Within PBE+D3, a two-dimensional crystal of Zn₂PI (remark: doubtful) is found to have a VBM depth below vacuum of 4.09 eV. A sheet of Ga2SeS was studied in MS2 (remark: doubtful), where its VBM depth below vacuum equals 6.40 eV. the rock-salt CaTe (001) surface (slab thickness = 18.9 Å) was studied in DFT-r2SCAN, where its VBM depth below vacuum equals 4.82 eV. the Cd₃SeTe₂ (010) surface (#44) (slab thickness = 20.6 Å) was studied in DFT-PBEsol, where its VBM depth below vacuum equals 5.33 eV. When HgTe (F-43m) is measured, the ionisation energy is 5.5 eV (photoelectric threshold). Within DFT-PBEsol, the zinc-blende HgTe (110) surface (slab thickness = 4.6 Å) is found to have a VBM depth below vacuum of 5.00 eV. A sheet of HfTiS2Se2 (Pm) (1 layer) was studied in r2SCAN+rVV10, where its VBM depth below vacuum equals 5.70 eV. Within rev-vdW-DF2, the (010) surface plane of Sr₃As₄ (strontium arsenide) (#43) (slab thickness = 4.4 Å) is found to have a VBM depth below vacuum of 3.54 eV. the SnSiO₄ (100) surface (#113) (slab thickness = 6.7 Å) was studied in DFT-PBEsol, where its VBM depth below vacuum equals 7.72 eV.